Simulation summary

compound  system  theory  remark  ΔE_vac relative to the adsorbate-free surface [eV]
α-cristobalite SiO2(101) slab with single (Q3) silanols at a coverage of 4.9 nm⁻²  adsorbed product of the step O-Hf(NEtMe)3* + iPrOH → O-Hf(NEtMe)2(OiPr)* + HNEtMe (earlier: Hf(NEtMe)4 binds at O-H and loses NEtMe as HNEtMe), adsorbate coverage of 0.61 per nm²  r2SCAN on r2SCAN+rVV10 geometries  the product may have lower forms  -0.41